Simulation summary

the aqueous conversion of [Mn(C4H4O6)(H2O)4]⁺ (octahedral, quintet, ligand bound by 1 alcohol O and 1 carboxyl O, protonated at alcohol O and carboxyl O) to [Mn(C4H5O6)(OH)(H2O)4]⁺ (octahedral, quintet, ligand bound by 1 carboxyl O, protonated at alcohol O ×2 and carboxyl O), balanced by liquid water; ligand, in any protonation state: L-tartrate | r2SCAN-D4/SMD//B3LYP-D4 with no outer waters (remark: not checked against measurements) | standard Gibbs free energy change at 25 °C: 27.6 kJ mol⁻¹
aminated monoclinic HfO2(001) slab with 3.8 NH2 and 3.8 OH per nm², both in bridge sites, F atom (bonded to B; accepting an H bond from N, accepting an H bond from O) of intact adsorbed BF3, adsorbate coverage of 0.95 per nm² | HSE06 ΔSCF on r2SCAN+rVV10 geometries (remark: not checked against measurements; the surface is metastable, as it has a lower form) | EB(F 1s) − EB(F 1s, F bonded to B in BF3 gas): -4.18 eV
amorphous indium-zinc oxide (5:1 In:Zn), O atom (bonded to 2 In and 1 Zn at 1.85 to 2.04 Å), quenched, defect-free, sample ID 4 | r2SCAN with semicore states (remark: such values missed their lab check; a learned potential made the glass) | ¹⁷O quadrupolar coupling constant C_Q: 5.06 MHz
amorphous-phase ZrO2, reaction Zr-O + CH3OH → Zr-OCH3 + H-O of one molecule with one Zr-O bond, at a typical 2.13 Å bond making Zr–O–Zr angles of 110° and 143°, target Zr bonded to 6 O, leaving O to 3 Zr | rev-vdW-DF2 on r2SCAN+rVV10 geometries (remark: the same calculation in r2SCAN+rVV10 missed its lab check on reaction energies; a learned potential made the glass; other bonds change too; the search is unsure in glasses with a metal; the molecule splits at another bond first; the attacked bond doesn't fully break) | energy of reaction from the separated gas molecule and glass, negative when energetically favored: 2.26 eV
BF3 adsorbed at the bare (10-10) facet of AlN, coverage 1.08 × 10¹⁴ cm⁻², molecular state | r2SCAN+rVV10 (remark: at best metastable, as a reacted form is lower in r2SCAN+rVV10; a bond of the surface opens) | net charge of the adsorbed species by Bader partitioning: -0.19 e | VL shift upon adsorption: 0.71 eV
gaseous Pt(cod), name: (1,5-cyclooctadiene)platinum | G0W0@ωB97X-D3(BJ)//ωB97X-D3(BJ) (remark: not checked against measurements) | IE of occupied level 19, numbered from the top with degenerate levels merged: 17.8 eV | IE of occupied level 20, numbered from the top with degenerate levels merged: 19.7 eV | IE of occupied level 21, numbered from the top with degenerate levels merged: 21.5 eV | IE of occupied level 22, numbered from the top with degenerate levels merged: 22.0 eV | IE of occupied level 23, numbered from the top with degenerate levels merged: 24.4 eV | IE of occupied level 24, numbered from the top with degenerate levels merged: 25.7 eV
a-InGaZnO (In:Ga:Zn = 2:3:1), Ga atom (bonded to 5 O; 3.81 Å from the defect) at an O vacancy holding two H (charge 0; as two H on metals; the missing O was bonded to 1 In and 2 Ga; nearest metals Ga at 1.8 Å, In at 2.2 Å, Ga at 2.4 Å, Ga at 3.4 Å and Ga at 3.8 Å) | LAK on r2SCAN geometries (remark: such values missed their lab check; a learned potential made the glass) | C_Q (e²qQ/h) of ⁷¹Ga: -34.7 MHz
TaN (P-62m), Pd migration by the vacancy mechanism, on Ta's site, paired with a vacancy of Ta, rich limits set by the pure elements or spontaneous vacancies, ignoring other compounds | DFT (r2SCAN) (remark: this method missed its lab check; may not be converged with the cell's size; diffusion in real samples may be far faster) | Ea for diffusion, equilibrium cv, Ta-rich: 6.42 eV | Ea for diffusion, equilibrium cv, N-rich: 3.72 eV
(101) surface of α-cristobalite SiO2 with 4.9 Q³ silanols/nm², band of the Ge-O stretch of OH bonded to Ge (one mode per cell) at the reacting site before the step Ge-O-H* + Hf(NMe2)4 → Ge-O-Hf(NMe2)3* + HNMe2 (earlier: GeCl4 binds at O-H and loses Cl as HCl, then H2O replaces the grafted group's Cl with OH, releasing HCl (three times)), 1.6 nm² per periodic cell | r2SCAN+rVV10 | d_avg of the bonds involved in the stretching mode: 1.759 Å | k∥ (Cartesian, interatomic, along the bond): 22.2 eV/Å²
diamond cubic Si (Fd-3m), interstitial Mg, charge +1, spin 1/2, about Td symmetry, nucleus: Mg with 10 Si at 2.50 to 2.78 Å, part of the defect and with the most spin | PBEsol on HSE06 geometries (remark: probably depends on the cell's size; sensitive to the k-mesh; the isotropic part lacks core polarization) | isotropic HFCC of magnesium-25: -79.3 MHz | ²⁵Mg axial hyperfine parameter b (A∥ = a + 2b): 0.00 MHz
interphase-boundary diffusion of Zn along the coincidence-matched Cu(111)/Ru(0001) interface, 13:12 lattice match, 16.1° rotation, strains of -2.7% and -2.7% in Ru | RPBE (remark: the same calculation in r2SCAN missed its lab check; an idealized interface) | Em of the Zn–vacancy complex on Cu sites, ∥ [-101]: 0.68 eV | Em of the Zn–vacancy complex on Cu sites, ∥ [1-21]: 0.68 eV | Em(Zn_i) along [-101], interstitial or interstitialcy: 0.37 eV | Em(Zn_i) along [1-21], interstitial or interstitialcy: 0.37 eV
sphalerite-type CdTe, Cl–As complex (Cl_Te–As_Te), charge 0, Cs symmetry, atom: the defect's Cl, with 3 Cd as neighbours | DFT (r2SCAN) (remark: the structure may be metastable in r2SCAN) | largest eigenvalue of the on-site force-constant matrix (all other atoms held fixed): 2.12 eV/Å² | on-site force constant along the intermediate principal axis (all other atoms fixed): 1.94 eV/Å² | on-site force constant along the softest direction (all other atoms fixed): 1.01 eV/Å²
scission of the Si-N bond of SiF3-N(SiH3)2 (a Si3N4 model cluster) by HF2⁻ in aqueous solution, no further explicit waters, etchant at 1 mol/L, associative path | LC-ωPBE-D3(BJ)/SMD//B3LYP-D4 (remark: this method missed its lab check; with so few waters the barrier may be far off; ωB97M-V's Si-N barriers are far below those from measured etch rates) | Gibbs free energy barrier at 25 °C (largest rise from the reactants or any preceding minimum): 49.0 kJ mol⁻¹ | log10(k_Eyring/s⁻¹) per bond at 25 °C with 1 mol/L etchant: 4.2
H3PO4-assisted Ge-Si hydrolysis step in aqueous etching of SiGe (modeled by the GeH(SiH3)2-SiH3 cluster), 3 more waters included explicitly, 1 mol dm⁻³ etchant, proceeds directly with no adduct | ωB97M-V/C-PCM//B3LYP-D4 (remark: this method missed its lab check) | Gibbs free energy of the reactant complex relative to the separated reactants at 25 °C: 43.6 kJ mol⁻¹ | G_rel of the product complex (25 °C, reference: infinitely separated reactants): 48.2 kJ mol⁻¹
CuAu-I Ga0.5Al0.5As, Pt in an interstitial position (Pt_i), alloy with an ordered atomic arrangement | DFT (r2SCAN) (remark: the spin is unsure; a lower state may be missing) | number of unpaired spins in charge state +1: 1 | number of unpaired spins in charge state 0: 0.0 | local magnetic moment on the Pt atom in charge state +1, within its PAW sphere: 0.14 μ_B
SiH3SiH2SiH2 on CoSi2(111), Si-terminated, precovered with acac (3.4 nm⁻²), 1.49 nm² cell, acac: acetylacetonate | rev-vdW-DF2 (remark: the surface itself rearranges; the layer has a lower arrangement that the search missed) | shortest bond from adsorbate Si to surface Si: 2.38 Å | longest silicon-hydrogen bond length in the adsorbate: 1.51 Å | max. Si-Si bond length (adsorbate): 2.40 Å
V_In centre in the near-interface region of Al2O3 on cation-terminated In0.5Ga0.5As(001), 0.3 Å into the In0.5Ga0.5As from interface 2, the lower cation-terminated (001) face of In0.5Ga0.5As against Al2O3, at a site bonded to 2 As + 3 O, Fermi level at the VBM of In0.5Ga0.5As, against tetragonal In | hybrid DFT (HSE06) (remark: one site in one model; the defect moves or rebonds away from this site; includes a wider rearrangement of the stack; not converged with the cell's size; a hybrid's energy for a metal is a doubtful reference; not checked against measurements) | ΔEf, charge state +1: 2.12 eV
shorted capacitor of polar (Pca21) Hf0.5Zr0.5O2 (001) on Ti-ended TiN(111) and under Nb-ended NbN(111), 8 cation planes thick, ordered alloy, rock-salt TiN and rock-salt NbN strained to fit the film, abrupt single-domain model, polarization counted from cubic fluorite, polarized away from the top interface | RPBE on r2SCAN+rVV10 geometries (remark: the same calculation in HSE06 missed its lab check; an electrode reconstructed; the film became distorted at an interface) | EC − EF at the interface that the polarisation points away from: 0.88 eV | electron barrier Φe at the interface with positive bound polarization charge: 0.33 eV | hole injection barrier at the electrode from which the polarization points away: 3.25 eV | hole injection barrier at the electrode to which the polarization points: 3.80 eV
gas-phase conversion of TiH3F to TiH4 via protonolysis by H2 with release of HF | collision-limit rate theory on r2SCAN-D4//ωB97X-D3(BJ) (remark: the same calculation in ωB97M-V missed its lab check on rates; no saddle was found, and the real rate may be far lower) | upper bound on log10(k∞/cm³ molecule⁻¹ s⁻¹) at 100 °C: -43.8 | upper bound on log10(k∞/cm³ molecule⁻¹ s⁻¹) at 200 °C: -36.4 | upper bound on log10(k∞/cm³ molecule⁻¹ s⁻¹) at 300 °C: -31.5 | upper bound on log10(k∞/cm³ molecule⁻¹ s⁻¹) at 400 °C: -28.1
CH3CH2OH* → CH2CH2OH* + H*, Rh(111), 2.5 Me-amd nm⁻² precoverage, 1.57 nm² cell, Me-amd: N,N'-dimethylacetamidinate | r2SCAN+rVV10//rev-vdW-DF2 (remark: the same calculation in rev-vdW-DF2 missed its lab check on clean surfaces' barriers; the slab's lower magnetic state isn't used; it binds differently on the clean surface; the clean surface's cell may differ in width) | change in transition-state energy from the clean surface, with both energies relative to the gas: 0.22 eV
ZnO:V (P63mc, [V] = 1.2×10²¹ cm⁻³, 2.78% of Zn sites), neutral dopants in a periodic supercell, undoped r2SCAN lattice parameters, without SOC | DFT (r2SCAN) (remark: not checked against measurements) | proportion of the CBM wavefunction residing on V: 0.9 % | CBM spin splitting (minority − majority): 0.016 eV
hexagonal La2O3 (P-3m1), Bi on La's site, net spin 1 μB at charge +1 and 0 μB at charge 0 | hybrid DFT (HSE06) (remark: one charge is never the lowest (negative U); the host itself traps this carrier about as well) | (0/+1) charge transition level above the VBM: 0.85 eV | (0/+1) charge transition level below the CBM: 4.39 eV
Si-H cleavage by HF2⁻(aq) in Si(SiH3)3-H (cluster model for Si), no further explicit waters, etchant at 1 mol/L, associative path | ωB97M-V/SMD//B3LYP-D4 (remark: this method missed its lab check; with so few waters the barrier may be far off) | Gibbs free energy barrier at 25 °C (largest rise from the reactants or any preceding minimum): 74.6 kJ mol⁻¹ | log10(k_Eyring/s⁻¹) per bond at 25 °C with 1 mol/L etchant: -0.3 | base-10 logarithm of the second-order rate constant per bond in L/(mol·s) from the Eyring equation at 25 °C and infinite dilution: -0.3
amorphous gallium-zinc oxide (1:2 Ga:Zn), Zn atom (bonded to 4 O; 2.62 Å from the defect) at an O vacancy holding two H (charge +2; as one H on metal and a hydroxyl; the missing O was bonded to 1 Ga and 3 Zn; nearest metals Ga at 1.7 Å, Zn at 2.1 Å, Zn at 2.3 Å, Zn at 2.9 Å and Ga at 3.4 Å) | DFT (r2SCAN) (remark: such values missed their lab check; a learned potential made the glass) | ⁶⁷Zn C_Q: 24.9 MHz | quadrupolar asymmetry: 0.86
gaseous TiCl3(OtBu), name: (tert-butoxo)trichlorotitanium | binary-encounter-Bethe (BEB) theory on Hartree-Fock orbitals with an ωB97M-V threshold (remark: not checked against measurements) | 12 eV total electron ionisation (EI) cross-section: 0.222 Å² | 15 eV total electron ionisation (EI) cross-section: 1.86 Å²
orthorhombic (Pca2_1) ZrO2(001) ferroelectric capacitor with Mo(110) electrodes at zero bias, 10 cation layers thick, bcc Mo strained to match the film, single domain with abrupt interfaces, polarization relative to cubic fluorite | r2SCAN+rVV10 (remark: not checked against measurements) | minimum principal strain of the electrode matched to the film (tensile positive): 1.2 % | highest eigenvalue of the in-plane strain tensor of the electrode matched to the film (tension positive): 3.0 %
gas-phase conversion of Ta(CH3)3ClF to Ta(CH3)3F2 via protonolysis by HF with release of HCl | r2SCAN-D4//ωB97X-D3(BJ) (remark: the same calculation in ωB97M-V missed its lab check on transition metals' reaction enthalpies) | ΔH of reaction at 298 K: -38.6 kJ mol⁻¹
isolated slab with 6 metal-atom layers built from bulk ferroelectric Pca21 Hf0.5Zr0.5O2 in the (001) orientation, c as polar axis, alternating Hf and Zr planes, 1×2 cell, positive face terminated by 2 OH⁻ and negative face by 2 H⁺, 2 Ga for Hf with 1 O vacancy per cell of 53 Å², dopants in the mid-slab layers | r2SCAN on r2SCAN+rVV10 geometries (remark: not checked against measurements; the doped film is only metastable; includes a lasting rearrangement of the host; includes a rearrangement of a face; sensitive to the arrangement of H; its sign can depend on which middle layer the dopants took) | change in E_vac(positive polar face) − E_vac(negative polar face) due to doping: -1.11 eV
zinc-blende AlAs (F-43m), Be on Al's site next to Te on As's site, charge 0, atom: Te with 1 Be at 2.54 Å and 3 Al at 2.67 Å, part of the defect | HSE06 ΔSCF on r2SCAN geometries (remark: such values missed their lab check, which had only other elements; one k-point can split like atoms by about 0.3 eV) | Te 3d binding energy minus that of tellurium substituting for arsenic in charge state +1: -0.50 eV
gaseous Cu(OH), name: hydroxocopper | G0W0@ωB97X-D3(BJ)//ωB97X-D3(BJ) (remark: not checked against measurements) | IE of occupied level 7, numbered from the top with degenerate levels merged: 14.7 eV | IE of occupied level 8, numbered from the top with degenerate levels merged: 28.4 eV
Ge vacancy near the GeO2/Ge(001) interface, 7.9 Å inside the Ge as measured from interface 1, site with 4 bonds to Ge, EF = 0 (VBM of Ge), relative to elemental Ge | DFT (r2SCAN) (remark: one site in one model; not converged with the cell's size; not checked against measurements) | ΔEf, charge state +1: 3.32 eV | ΔEf, charge state -1: 2.74 eV | ΔEf, charge state -2: 2.75 eV | ΔEf, charge state -3: 3.27 eV
amorphous indium-gallium oxide (1:1 In:Ga), O atom (bonded to 2 In and 1 Ga; to 3 In and 1 Ga without the defect; 3.07 Å from the defect) at an O vacancy (charge +2; the missing O was bonded to 3 In and 1 Ga; nearest metals In at 2.0 Å, In at 2.1 Å, Ga at 2.3 Å, In at 2.5 Å and Ga at 3.3 Å) | DFT (r2SCAN) (remark: such values missed their lab check; a learned potential made the glass) | ¹⁷O quadrupolar coupling constant C_Q: 5.16 MHz | quadrupolar asymmetry: 0.49